Calculated properties

| Formula | System | Functional | Remark | Optical permittivity along a | Optical permittivity along b | Optical permittivity along c |
|---|---|---|---|---|---|---|
| perovskite-phase SrTiO<sub>3</sub> with Ba occupying 4 of the Sr sites in 8 formula units | one quasi-random cell, (111) film at -2% biaxial strain, space group Cc, pseudocubic axes a ≤ b ≤ c | PBEsol | the same calculation in PBEsol on the r2SCAN+rVV10 structure missed its lab check; for one orientation of the dopants | 6.29 | 6.29 | 6.29 |
| anatase polymorph of TiO<sub>2</sub> doped substitutionally with 1 Y (for Ti) and interstitially with 1 Li per 16 formula units | lowest-energy config. found, stress σ = 0, s.g. P1, ideal anatase axes a ≤ b | LDA | the same calculation in PBEsol on the r2SCAN+rVV10 structure missed its lab check | 6.56 | 6.51 | 5.98 |
| a (001) superlattice of perovskite BaTiO3 and BaZrO3 | 1 and 1 cation planes in turn, stress-free, space group Amm2, pseudocubic axes a ≤ b | PBEsol | the same calculation in PBEsol on the r2SCAN+rVV10 structure missed its lab check; its symmetry isn't settled | 5.12 | 5.12 | 5.37 |
| perovskite SrZrO<sub>3</sub> with 2 Y substituting for Zr and 1 O vacancy per 8 formula units | lowest in energy of the configurations tested, no applied stress, space group Pm, referred to pseudocubic axes a ≤ b ≤ c | LDA | the same calculation in PBEsol on the r2SCAN+rVV10 structure missed its lab check | 4.52 | 4.48 | 4.47 |
| perovskite-phase BaTiO<sub>3</sub> with La occupying 1 of the Ba sites and Sc occupying 1 of the Ti sites in 8 formula units | stress-free crystal modeled by one SQS with R3m symmetry, pseudocubic lattice constants a ≤ b ≤ c | LDA | the same calculation in PBEsol on the r2SCAN+rVV10 structure missed its lab check | 6.04 | 6.04 | 6.04 |